Calculated properties

orthorhombic NaBF4, biaxial ε_∥ = -1%, (001) plane; DFT-PBE; total (electronic + ionic) dielectric constant 4.5
InTl2LiF6 (Fm-3m); DFT-PBE (remark: doubtful); total (electronic + ionic) dielectric constant 31.4
2H-AlN, +3.6% strain along [11-20], no Poisson relaxation; DFT-PBE; total (electronic + ionic) dielectric constant 9.2 [lab value: unstrained AlN (P63mc): static permittivity 8.9]
Mo3WS8 (Pmm2), +1.8% shear, axes [100] and [010]; PBE+D3(BJ); total (electronic + ionic) dielectric constant 12.6
BaAlGeH (P3m1), -0.75% uniaxial strain along [0001]; DFT-PBEsol (remark: doubtful); total (electronic + ionic) dielectric constant 20.5
ZnMgO2 (P3m1), biaxial ε_∥ = +1%, (0001) plane; DFT-PBE; total (electronic + ionic) dielectric constant 8.1
Ga4P3As (Amm2); DFT-PBE (remark: doubtful); total (electronic + ionic) dielectric constant 13.6
MgCdCl4 (C2/m); PBE+D3(BJ); total (electronic + ionic) dielectric constant 6.4
ScYSi2O7 (C2), (001) in-plane biaxial strain of +3.6%, no out-of-plane cell relaxation; DFT (r2SCAN); total (electronic + ionic) dielectric constant 11.9
Al4GaAs5 (R3m), in the unit cell of GaAl4P5; DFT-PBEsol; total (electronic + ionic) dielectric constant 11.2
Al2InP3 (Pmm2), biaxial ε_∥ = -3.6%, (010) plane; DFT-PBE (remark: doubtful); total (electronic + ionic) dielectric constant 11.4
AlInN2 (P3m1), biaxial ε_∥ = +1%, (11-20) plane; DFT-PBEsol (remark: doubtful); total (electronic + ionic) dielectric constant 11.2
Na2Sb2TeSe3 (Pm), biaxial ε_∥ = -2%, (001) plane; DFT-PBEsol (remark: doubtful); total (electronic + ionic) dielectric constant 46.7
InAl3N4 (P3m1), at 10 GPa; DFT-PBEsol; total (electronic + ionic) dielectric constant 9.2
GeSi5N8 (Pm), biaxial ε_∥ = -1.2%, (100) plane; DFT-PBEsol; total (electronic + ionic) dielectric constant 8.5
β-NaS (P63/mmc); DFT-PBE (remark: doubtful); total (electronic + ionic) dielectric constant 8.1
ZrSiO4 (Cmmm), in the unit cell of TiSiO4; DFT-PBE (remark: doubtful); total (electronic + ionic) dielectric constant 21.2 [lab value: unstrained ZrSiO4 (phase not stated): static permittivity 12 (293 K)]
GaLiCs2H4F2 (C2/m); DFT-PBEsol; total (electronic + ionic) dielectric constant 9.1
4H diamond (C) (P63/mmc); DFT-PBEsol; total (electronic + ionic) dielectric constant 5.9 [lab value: C (diamond, Fd-3m): static permittivity 5.68 (at 1 GHz)]
chalcopyrite BeSiN2; DFT-PBE; total (electronic + ionic) dielectric constant 8.7
AlInO3 (R3m), biaxial ε_∥ = -3%, (11-20) plane; DFT-PBEsol; total (electronic + ionic) dielectric constant 9.9
HfNCl (R-3m), biaxial ε_∥ = +1.5%, (0001) plane; PBE+D3(BJ); total (electronic + ionic) dielectric constant 11.1
MgSb2O6 (P42/mnm); DFT-PBE (remark: doubtful); total (electronic + ionic) dielectric constant 11.1
beta-Si3N4, biaxial ε_∥ = -0.75%, (0001) plane; DFT-PBE; total (electronic + ionic) dielectric constant 8.2 [lab value: unstrained Si3N4 (β, P63/m): static permittivity 7.9 (ceramic, 298 K)]